Simulation summary

## beta-ReCl4 [P2/c]
r2SCAN+rVV10 results
ΔE to next VB (same spin): 0.00 eV